DFT results

We ran r²SCAN on CdHgC4N4Se2S2 in C2, no. 5 (remark: doubtful: two programs disagree under PBEsol) and found that its lattice constant b is 4.433 Å. When AlSb3S2Se4 in Cm, no. 8 is calculated with HSE06 (remark: doubtful: two programs disagree under PBEsol), the lattice constant b is 7.408 Å. When GeSbF5 in C2/c, no. 15 is calculated with r²SCAN (remark: doubtful: two programs disagree under PBEsol), the lattice constant b is 7.292 Å. We ran r²SCAN on BaCu4As2 in Cmmm (at 20 GPa) and found that its lattice constant b is 13.91 Å, its density is 8.397 g/cm³, its mean distance to the nearest neighbour is 2.441 Å, its shortest distance from Cu to its first shell of neighbours is 2.321 Å and its change in volume is -17.14 %.